First-principles data

formula	space group	case	functional	remark	result
α-quartz SiO2	P3221	C on O's site next to Sn on Si's site, in its lowest form at each charge	hybrid DFT (HSE06)	not checked against measurements	charge-state -1 relaxation volume, Fermi level pinned to the valence band edge 24.9 Å^3; relaxation volume ΔV_rel of the -1 charge state, Fermi energy at the conduction band edge 8.1 Å^3
solid Fe(C4H6O2)(CO)4 (C4H6O2 has SMILES C=CC(=O)OC)	-	molecular crystal, space group P21/c, 4 formula units per primitive cell	r2SCAN+rVV10//rev-vdW-DF2	the same calculation in rev-vdW-DF2 missed its lab check on differences between like compounds	static sublimation energy without vibrational contributions 102.3 kJ/mol; ΔH_sub(298 K) estimated as ΔE_static − 2RT 97.4 kJ/mol
4H-SiC	-	defect pair of a substitutional B impurity at the C site and a substitutional Mg impurity at the Si site, 4H polytype, charge 0, spin 1/2, on the hexagonal site of Si and the quasi-cubic site of C, about C1 symmetry, nucleus: Si with 4 C at 1.86 to 1.89 Å, 1.86 Å from the atom with the most spin, the lower in isotropic coupling's size of 2 such	r2SCAN on HSE06 geometries	this charge is never the stable one	integrated spin magnetization in the atom's Voronoi volume 0.000 electrons
bare zinc-blende ZnS(110)	-	etch step CF3I(g) → CF3 (on 1 S) + I (on 1 Zn) (CF3I breaking its C-I bond), 1.22 nm² cell	transition-state theory on rev-vdW-DF2//r2SCAN+rVV10	not checked against measurements	log10 of the rate per vacant site in s⁻¹ for barrier crossing from the gas phase, 1 Torr and 25 °C -21.5; log10 of the rate per vacant site in s⁻¹ for barrier crossing from the gas phase, 1 Torr and 250 °C -11.6; log10 of the rate per vacant site in s⁻¹ for barrier crossing from the gas phase, 1 Torr and 600 °C -6.2; log10 of the rate constant (s⁻¹) from the adsorbed state at 25 °C -17.7; log10 of the rate constant (s⁻¹) from the adsorbed state at 250 °C -4.7; log10 of the rate constant (s⁻¹) from the adsorbed state at 600 °C 2.2
ferroelectric orthorhombic HfO2	-	defect pair of a substitutional La impurity at the Hf site and a substitutional Ta impurity at the Hf site, charge -3, spin 1/2, about C1 symmetry, nucleus: La with 8 O at 2.23 to 2.57 Å, part of the defect, 3.59 Å from the atom with the most spin	DD-PBE0 on HSE06 geometries	the electron may be partly the host's own	integrated spin magnetization in the atom's Voronoi volume 0.002 electrons
substrate-free Hf0.5Zr0.5O2 film 6 cation layers thick, cut parallel to the (101) plane of the tetragonal P42/nmc crystal	-	indexed on a 3.6 × 3.6 × 5.2 Å cell, Hf and Zr in alternate planes, bare, doped with 1 Ta for Hf and 1 N for O per 45 Å² cell, dopants in the outermost cation layer	one-shot HSE06 on r2SCAN+rVV10 orbitals and geometries	not checked against measurements; the doped film is only metastable; the k-mesh can miss a band edge	IP (surface near the dopants) 7.60 eV; ionisation potential of the surface furthest from the dopants 7.36 eV; electron affinity (EA) at the face closest to the dopants 2.49 eV; EEA at the face opposite the dopant side 2.25 eV; theoretical band gap Eg (counting any surface states) 5.1 eV
zinc blende GaN co-doped with 4.17% Ca and 4.17% Ge on the cation sites	-	stress-free, one quasi-random Ga44Ca2Ge2N48 cell	DFT (PBEsol)	not checked against measurements	energy difference from the wurtzite phase, E − E_wurtzite 25.3 meV per formula unit
Ir(111) surface with a 1/4 ML (2×2) oxygen overlayer in fcc hollow sites	-	F atom (bonded to Ta, and to Ir of the surface; one of 2 alike) of intact adsorbed TaF5, coverage 0.98 per nm²	r2SCAN+rVV10	a bond of the surface opens	d(F–Ta) 2.08 Å; F–Ir(surf) bond length 2.12 Å; height z (z = 0 at the top heavy atom of the adsorbate-free surface) 0.9 Å
ZnEt2 adsorbed on bare NiO(100)	-	coverage 0.73 per nm², intact	rev-vdW-DF2//r2SCAN+rVV10	not checked against measurements; no Hubbard U	binding energy to the surface (negative if bound) -1.04 eV
amorphous oxide of In and Ga in the atomic ratio 1:1	-	O atom (bonded to 1 In and 2 Ga; 3.39 Å from the defect) at an O vacancy holding one H (charge -1; as H on metal; the missing O was bonded to 4 In; nearest metals In at 2.0 Å, In at 2.1 Å, In at 2.3 Å, In at 2.4 Å and In at 3.8 Å)	DFT (r2SCAN)	such values missed their lab check; a learned potential made the glass; it may ionize in a larger cell; metals trap two of the electrons, and in HSE06 such forms are almost never as stable as charge +1	electric quadrupole coupling constant C_Q of the O-17 nucleus 5.28 MHz; quadrupole asymmetry parameter η 0.63
Si(001)-2×1 surface without adsorbates	-	band of the wag of SiH2 bonded to C and Ge (mixed with the rock of CH3 bonded to Si; Si-C stretch of CH3 bonded to Si; one mode per cell) at the reacting site after the step SiH3CH3(g) → SiH2CH3* + H* (at neighbouring atoms of two dimers in one row (bare Ge and bare Ge)), 2.4 nm² cell	r2SCAN+rVV10	the product may have lower forms	vibrational frequency in the harmonic approximation 667 cm-1; harmonic wavenumber ν̃ of the deuterated analogue (D instead of H) 491 cm-1
pristine (-111) facet of m-ZrO2	-	Cl atom (bonded to Mo; Cl-Mo 2.29 Å) of intact adsorbed MoOCl4, coverage 0.75 per nm²	r2SCAN ΔSCF on r2SCAN+rVV10 geometries	its lab check passed, but had no case like this; partly dissociated, with a bond stretched by over 18%; less sure, as electrons probably drifted into a level that the hole pulls down	Cl 2p3/2 BE (vs. E_vac of the adsorbate-free surface, one-point calibration to experiment) 203.58 eV
pre-reaction complex of the gas-phase oxidative addition Pt(CH3)2 + SiHCl3 → PtH(SiCl3)(CH3)2	-	singlet	PBE0-D3(BJ)//ωB97X-D3(BJ)	not checked against measurements	enthalpy change from the free reactants at 298 K -81.6 kJ/mol
alpha-Al2O3	R-3c	W on Al's site, net spin 3 μB at charge 0 and 2 μB at charge -1	hybrid DFT (HSE06)	a lower state was found	transition level ε(0/1-) measured from the VBM 7.15 eV; transition level ε(0/1-) measured down from the CBM 0.97 eV
LaAlO3 in the amorphous state	-	reaction Al-O + NH3 → Al-NH2 + H-O of one molecule with one Al-O bond, at one 1.81 Å bond picked as typical, with the attacked Al bonded to 4 O, and the leaving O to 2 Al and 2 La at angles of 94°, 97° and 158° to the bond	PBE0-D3(BJ) on r2SCAN+rVV10 geometries	a learned potential made the glass; the attacked bond doesn't fully break	theoretical supercell bandgap at the Γ point in the transition state 5.70 eV
H diffusion along the Σ7 (321)[-111] symmetric tilt grain boundary in bcc Mo	-	-	RPBE	the same calculation in r2SCAN missed its lab check	energy difference between substitutional H and the most stable state of H there 1.35 eV; E(H_i) − E(most stable H state there) 0.00 eV
Sr4Ti3O10 in the Ruddlesden-Popper structure	-	(001) film at 0% biaxial strain, space group Cmce, the ideal Ruddlesden-Popper cell's axes a ≤ b	r2SCAN+rVV10	this method missed its lab check; its symmetry isn't settled; r2SCAN+rVV10 missed a lab check of how strain shifts anatase's soft mode	fractional soft-mode contribution to ε_ion along a 0.46; soft-mode fraction of the ionic dielectric constant along b 0.46
amorphous Ga-Zn oxide (Ga:Zn = 2:1)	-	Ga atom (bonded to 4 O; 2.62 Å from the defect) at interstitial H (charge +1; as a hydroxyl; nearest metals Ga at 2.4 Å, Ga at 2.6 Å, Zn at 2.6 Å, Ga at 2.6 Å and Zn at 3.2 Å)	LAK on r2SCAN geometries	such values missed their lab check; a learned potential made the glass	quadrupole interaction constant C_Q of the ⁷¹Ga nucleus 25.6 MHz
Si2N2O	Cmc21	C on N's site next to N on O's site, charge +1, spin 1/2, about C1 symmetry, nucleus: N with 1 C at 1.48 Å and 2 Si at 1.71 to 1.87 Å, part of the defect and with the most spin	r2SCAN on HSE06 geometries	in a test radical the isotropic part was over 25% off the all-electron value	isotropic ¹⁴N hfcc 29.8 MHz; axial part b of the ¹⁴N hyperfine interaction (A∥ = a_iso + 2b) 22.7 MHz
Cu	Fm-3m	cleavage through a sheet of Ir on Cu sites in the (100) plane, 3.92 Ir per nm² or 1 per 4 primitive cells of the plane, neutral cell, cut between atomic planes 1.79 Å apart, with Ir in the crystal before cleaving	DFT (r2SCAN)	estimated from the stress that remains	dilation normal to the plane of the sheet 0.09 Å
TiB2	P6/mmm, No. 191	vacancy-assisted Sn migration, on Ti's site, paired with a vacancy of Ti	RPBE on r2SCAN geometries	not checked against measurements; may not be converged with the cell's size	vacancy–solute binding energy, positive for attraction 0.56 eV
pristine (111) facet of Rh	-	ordered monolayer of C6H6O (R-OH → RO* + ½ H2, R = phenyl), 3.22 molecules per nm², 1 per cell	optB88-vdW on rev-vdW-DF2 geometries	not checked against measurements; noisy by about 0.05 eV	substrate workfunction (WF) before SAM deposition 5.47 eV
non-crystalline InGaZnO4 formed by cooling at 3 kelvin per picosecond	-	O atom (of a hydroxyl; neighbours Ga at 1.91 Å (which has 4 O), Ga at 1.93 Å (4 O); H at 0.980 Å; 0.98 Å from the defect) at interstitial H (charge -1; as a hydroxyl; nearest metals Ga at 2.4 Å, Ga at 2.4 Å, Zn at 2.6 Å, Ga at 3.2 Å and Ga at 3.3 Å)	HSE06 on r2SCAN geometries	such values missed their lab check; a learned potential made the glass; it may ionize in a larger cell; metals trap two of the electrons, and in HSE06 such forms are almost never as stable as charge +1	electric quadrupole coupling constant C_Q of the O-17 nucleus 7.31 MHz; quadrupole asymmetry parameter η 0.66
gas-phase ion-pair formation e⁻ + MoOCl(NMe2) → MoOCl⁻ + NMe2⁺ (rearranged) + e⁻	-	-	PBE0-D3(BJ)//ωB97X-D3(BJ)	not checked against measurements; a ground state's spin is unsure	thermodynamic threshold energy at 0 K 7.87 eV